Calculated properties

thermal ALD of Ni2Al3 on Al-terminated Ni2Al3(10-11) from NiCp(NO), then Al(N(CH3)2)3, then H2, doses: 10 Pa for 2 s then 100 Pa for 10 s then 100 Pa for 10 s, with 5 s purges; a mean-field microkinetic model on RPBE//rev-vdW-DF2 (worse than guessing on published processes) (remark: this model missed its lab check; growth from the precursor alone may be false; the model has no sink for the precursor's carbon, so any that stays limits growth; saturation is unsure, as dense layers rebuild the surface; no growth of Ni2Al3, with solid C favoured; that may be false, as this functional puts deposition too far uphill); net growth per cycle of aluminum at a deposition temperature of 300 °C: 0.00 atoms/nm²; net growth per cycle of nickel at a deposition temperature of 300 °C: 0.00 atoms/nm²; net growth per cycle of aluminum at a deposition temperature of 400 °C: 0.00 atoms/nm²; net growth per cycle of nickel at a deposition temperature of 400 °C: 0.00 atoms/nm²
thermal ALD of CuAl on Al/Cu-terminated η2-CuAl(001) (axes b < c < a) from [CuCl]3, then AlI3, then H2, doses: 10 Pa for 2 s then 100 Pa for 10 s then 100 Pa for 10 s, with 5 s purges; a mean-field microkinetic model on optB88-vdW//rev-vdW-DF2 (worse than guessing on published processes) (remark: this model missed its lab check; growth may be false or begin too cold, as the functionals may put it too far downhill; growth from the precursor alone may be false; saturation is unsure, as dense layers rebuild the surface; self-limited growth, off the film's composition); net growth per cycle of aluminum at a deposition temperature of 400 °C: 0.00 atoms/nm²; net growth per cycle of copper at a deposition temperature of 400 °C: 10 atoms/nm²